First-principles data

formula & space group & case & experiment & method & remark & result \\
\hline
ZrHf3O8 & C2/m & - & - & revPBE & doubtful: it includes the strain energy of another functional's geometry & formation energy per atom -3.29 eV per atom \\
BaCa5 & C2/m & (010) surface, 12.0 Å film & - & r²SCAN & - & E$_{surf}$ 0.56 J/m^2 \\
ordered NiGe$_{0.5}$Si$_{0.5}$ & Pmc2$_{1}$ & (010) face, 11.3 Å thick layer & - & GGA-PBEsol & - & density of states within about 0.2 eV of the Fermi energy 0.516 states/eV per atom \\
cubic SrTiO3 & Pm-3m & - & band gap = 3.2 eV (bulk) & B3LYP+D3(BJ)-ATM & - & calculated largest energy gap near the Fermi level 3.666 eV; calculated E$_{LUMO}$ − E$_{HOMO}$ 3.666 eV \\
calcium orthostannate (Ca$_{2}$SnO$_{4}$) & Pbam & (010) face, 9.7 Å thick layer & - & PBE+rVV10L & - & EA 2.51 eV \\
TiTaNbC$_{3}$ & Imm2 & - & - & r²SCAN & - & density of states within about 0.4 eV of the Fermi energy 0.294 states/eV per atom \\
Zn$_{2}$BVAs$_{4}$ & I-4 & (100) face, 5.3 Å thick layer & - & PW91 & doubtful: it includes the strain energy of another functional's geometry & E$_{surf}$ 0.59 J/m^2 \\
Cd$_{3}$F$_{2}$Br$_{4}$ & I4/mmm & (100) face, 16.2 Å thick layer & - & GGA-PBE & - & ionization potential (IP) 7.15 eV \\
lead fluoride (PbF$_{2}$) & Fm-3m & (111) face, 6.9 Å thick layer & - & GGA-PBE & - & ionization potential (IP) 6.63 eV \\
WCr2P3 & P-6m2 & - & - & GGA-PBEsol & - & density of states within about 0.4 eV of the Fermi energy 0.549 states/eV per atom \\
MoReS$_{4}$ & Pmma & two-dimensional structure, thickness 1 layer & - & DFT-LDA & doubtful: it includes the strain energy of another functional's geometry & formation energy per atom -0.74 eV per atom \\
hafnium ditelluride (HfTe$_{2}$) & P-3m1 & substitutional vanadium impurity at the hafnium site, site fraction 1/9 & - & PBE+D3(BJ) & - & length of lattice vector a 3.855 Å; lattice parameter c 6.535 Å; average nearest-neighbor distance at the 6-coordinate dopant site 2.780 Å; atomic volume change ΔΩ/Ω$_{0}$ -1.569 % \\
InS & P63/mmc & sheet, 4 layers & bulk InS (orthorhombic, Pnnm): band gap = 1.9 eV & PBE0@PBE & - & calculated E$_{g}$ 2.42 eV \\
magnesium silicon nitride (MgSiN$_{2}$) & P3m1 & (11-20) face, 9.3 Å thick layer & - & HSE06@PBE & - & EA 2.54 eV \\
Li$_{6}$CdTl$_{5}$ & P3m1 & substitutional tin impurity at the thallium site (site 5 of 5), site fraction 1/15 & - & GGA-PBEsol & - & substitution energy -0.29 eV \\
TaNb$_{2}$N$_{3}$ & P-6m2 & substitutional tungsten impurity at the niobium site, doped at 1 in 8, biaxially strained by +1.5% in the (0001) plane & - & GGA-PBEsol & - & density of states within about 0.4 eV of the Fermi energy 0.101 states/eV per atom \\
MnP-type zirconium monotelluride & Pnma & (100) face, 3.7 Å thick layer & - & optB88-vdW & - & density of states within about 0.2 eV of the Fermi energy 1.639 states/eV per atom \\
palladium (Pd) & - & thin film exposing the (001) face, t ≈ 10 Å, outermost Pd atoms replaced with Au & - & GGA-PBE & - & density of states within about 0.2 eV of the Fermi energy 1.281 states/eV per atom \\
WSSe & P-3m1 & two-dimensional structure, 2 layers thick & - & r2SCAN+rVV10 & - & ionization potential (IP) 4.70 eV \\
PZT 50/50 (Pb$_{2}$ZrTiO$_{6}$) & I4mm & substitutional vanadium impurity at the zirconium site, site fraction 1/4 & - & GGA-PBEsol & - & length of lattice vector a 5.617 Å; lattice parameter c 8.327 Å; average nearest-neighbor distance at the 6-coordinate dopant site 2.002 Å; atomic volume change ΔΩ/Ω$_{0}$ -1.462 % \\
In2PSb & P3m1 & (11-20) surface, 4.4 Å film & - & GGA-PBE & - & ionization potential (IP) 5.08 eV \\
AlBNP & Cm & - & - & GGA-PBEsol & - & density of states within about 0.2 eV of the Fermi energy 0.129 states/eV per atom \\
zirconia (ZrO$_{2}$) & P4$_{2}$/nmc & (100) face, 5.4 Å thick layer & - & BLYP & - & ionization potential (IP) 4.81 eV \\
WGeSi & I4mm & - & - & revPBE & - & density of states within about 0.2 eV of the Fermi energy 0.186 states/eV per atom; ⟨v$_{F}$⟩ 4.708 10⁵ m/s \\